Formula  Space group  Method  Surface energy [J m⁻²]
RhIr3Si2(201)  P-4m2, #115  r²SCAN  2.29